formula & space group & method & remark & highest-frequency Γ mode without LO–TO splitting [cm⁻¹] \\
\hline
rhombohedral CdHgSe₂ & R3m, No. 160 & DFT-PBE & without LO-TO splitting & 170 \\